formula & symmetry & case & functional & remark & result \\
\hline
Ni$_{2}$CoMoSi$_{5}$ & #44 & - & PET-OMat-S (machine-learned potential) & - & volume 13.6 Å³ per atom \\
Ni$_{4}$Ca$_{4}$Si$_{3}$Ge & #146 & - & v2-sregTM & - & calculated band gap 0.00 eV \\
Sr2FeTaO6 & P4/mmm & - & DFT (r2SCAN) & - & lattice constant a 3.961 Å; lattice constant c 8.100 Å; density 6.637 g/cm³; mean distance to the nearest neighbour 2.108 Å \\
LaPdSi2 & Cmcm & +2.25% biaxial strain in the (001) plane, other dimensions held & DFT (PBEsol) & - & density of states within about 0.2 eV of the Fermi level 0.430 states/eV per atom; energy relative to the unstrained cell 14.85 meV/atom; mean in-plane stress, positive in tension 5.232 GPa \\
SnTa$_{4}$C$_{2}$Te & #187 & - & mBEEF & - & formation energy -0.29 eV per atom \\
AgTi$_{2}$ & #139 & -0.75% axial strain in the [001] direction & DFT (PBEsol) & - & density of states within about 0.2 eV of the Fermi level 0.683 states/eV per atom; mean Fermi velocity 3.319 10⁵ m/s \\
Sc4In2GaN7 & I4mm & +0.8% uniaxial strain along [001] & PET-OMAD-S (machine-learned potential) & - & energy relative to the unstrained cell 0.504 meV/atom; uniaxial stress, positive in tension 1.808 GPa \\
AlAuCu$_{2}$ & #123 & - & DFT (PBEsol) & without LO-TO splitting & highest zone-center phonon 285 cm⁻¹ \\
Al$_{4}$Co$_{4}$NbTaTi$_{2}$ & #8 & ε$_{biax}$ = -3% in the (001) plane & DFT (r2SCAN) & - & lattice constant a 5.682 Å; lattice constant b 8.252 Å; lattice constant c 7.016 Å; density 7.351 g/cm³; mean distance to the nearest neighbour 2.471 Å; shortest distance from Ta to its first shell of neighbours 2.633 Å \\
BaCaTa2O6 & P4/mmm & - & optB86b-vdW & doubtful: it includes the strain energy of another functional's geometry & formation energy -3.09 eV per atom \\
ZrHf$_{3}$Sb$_{2}$As$_{2}$ & #164 & P$\bar{3}$m1 site ordering, fraction of unlike pairs = 20% & DFT (r2SCAN) & - & formation energy -0.98 eV per atom \\
θ-TaN & P-6m2 & -3.6% biaxial strain in the (10-10) plane, other dimensions held & MACE-MPA-0 (machine-learned potential) & - & energy relative to the unstrained cell 97.78 meV/atom; mean in-plane stress, positive in tension -44.34 GPa \\